Calculated properties

Stillinger-Weber (force field) predicts that CdHgS2 (P-4m2) (uniaxial ε_[110] = +2%, ε⊥ = 0) has a lowest zone-centre optic mode frequency (negative when imaginary) of 101.5 1/cm. PBE+D3(BJ) gives K3LiGe4 (Pnma) an electron band mass of 0.39 m_0.